Computed values

We ran DFT-r2SCAN on Ge2Si (space group I-4m2) (+2% biaxial strain in the (110) plane, other dimensions held) and found that its hole effective mass mh* harmonically averaged over directions is 0.104 m0, its E_strain is 9.304 meV/atom and its average in-plane stress (tensile positive) is 3.478 GPa.

We ran DFT-PBEsol on GeSi5N8 (space group Pm) (+3.38% shear strain between [001] and [010]) and found that its hole effective mass mh* harmonically averaged over directions is 1.026 m0.

We ran r²SCAN+D3(BJ) on ordered MoSe1.75Te0.25 (space group Cm) (+2% uniaxial strain along [001], other dimensions held) and found that its hole effective mass mh* harmonically averaged over directions is 0.943 m0, its E_strain is 4.196 meV/atom and its uniaxial stress (tension positive) is 3.308 GPa.

When LuBiO3 (space group P3m1) is calculated with DFT-PBE, the hole effective mass mh* harmonically averaged over directions is 0.526 m0, the C11 is 191.7 GPa, the C12 is 134.5 GPa, the C13 is 96.89 GPa and the C33 is 167.0 GPa.

We ran rev-vdW-DF2 on ordered Sn0.25Ge0.75S (space group Pm) and found that its hole effective mass mh* harmonically averaged over directions is 0.440 m0.

When BiSbAs2O10 (space group P-1) (+1% biaxial strain in the (100) plane) is calculated with WC (remark: doubtful), the hole effective mass mh* harmonically averaged over directions is 2.893 m0.

We ran WC on Nb2KNaO6 (space group R3) (remark: doubtful) and found that its hole effective mass mh* harmonically averaged over directions is 1.548 m0.

We ran DFT (LDA) on AlZnScO4 (space group R3m) (+1.5% biaxial strain in the (0001) plane) (remark: doubtful) and found that its hole effective mass mh* harmonically averaged over directions is 1.624 m0.

We ran DFT-r2SCAN on Ga2PCl (space group P-6m2) and found that its hole effective mass mh* harmonically averaged over directions is 1.012 m0.

When antifluorite diberyllium carbide (-2.25% uniaxial strain along [111]) is calculated with WC, the hole effective mass mh* harmonically averaged over directions is 0.311 m0.

When Sc2S2Se (space group I-4m2) is calculated with DFT-r2SCAN, the hole effective mass mh* harmonically averaged over directions is 1.191 m0.

When BaNa4S2Br2 (space group P4/mmm) is calculated with DFT-PBEsol, the hole effective mass mh* harmonically averaged over directions is 1.387 m0.

We ran DFT-r2SCAN on VBr2 (space group P-3m1) (on the lattice of VI2) (remark: doubtful) and found that its hole effective mass mh* harmonically averaged over directions is 4.215 m0.

We ran DFT-PBEsol on WTeMoO9 (space group P-3m1) (P-3m1 order with 100% unlike pairs) (remark: doubtful) and found that its hole effective mass mh* harmonically averaged over directions is 1.513 m0.

When ordered Sn0.5Si0.5O2 (space group Fmmm) is calculated with DFT-r2SCAN (remark: doubtful), the hole effective mass mh* harmonically averaged over directions is 1.604 m0.

When Nb2AlScO8 (space group C222) (+3.6% biaxial strain in the (010) plane) is calculated with DFT-PBEsol (remark: doubtful), the hole effective mass mh* harmonically averaged over directions is 2.019 m0.

When Ga5InP3As3 (space group Cm) (-2.25% biaxial strain in the (001) plane, other dimensions held) is calculated with DFT (LDA), the hole effective mass mh* harmonically averaged over directions is 0.173 m0.

When an isolated sheet of Pt2SnS2Te3Se (-2.4% uniaxial strain along a shortest lattice vector) is calculated with DFT-PBEsol, the hole effective mass mh* harmonically averaged over directions is 0.544 m0, the E_strain is 4.921 meV/atom and the uniaxial stress (tension positive) is -1.521 N/m.

When GaInSSe (space group P3m1) (-1.5% biaxial strain in the (0001) plane) is calculated with PBE+D3(BJ), the hole effective mass mh* harmonically averaged over directions is 0.303 m0, the E_strain is 3.940 meV/atom and the average in-plane stress (tensile positive) is -1.575 GPa.

We ran RPBE on rock-salt magnesium sulphide (space group Fm-3m) (+2.25% biaxial strain in the (111) plane, other dimensions held) and found that its hole effective mass mh* harmonically averaged over directions is 0.526 m0.

When ScAuBr4 (space group C2/m) is calculated with PBE+D3(BJ), the hole effective mass mh* harmonically averaged over directions is 1.035 m0.

When SiO2 (silicon dioxide) (space group I4_1/amd) is calculated with DFT-PBEsol (remark: doubtful), the hole effective mass mh* harmonically averaged over directions is 2.463 m0.

When ZrO2 (zirconium oxide) (space group Pca2_1) (+0.5% biaxial strain in the (001) plane) is calculated with DFT-PBEsol, the hole effective mass mh* harmonically averaged over directions is 1.881 m0, the E_strain is 0.744 meV/atom and the average in-plane stress (tensile positive) is 2.150 GPa.

We ran DFT-PBEsol on TiGeC2 (space group P6_3mc) (remark: doubtful) and found that its hole effective mass mh* harmonically averaged over directions is 1.052 m0.